First-principles data

We ran r²SCAN on CaYIr4Ge4 in P4/mmm and found that its ΔE$_{f}$ is -0.8 eV atom⁻¹.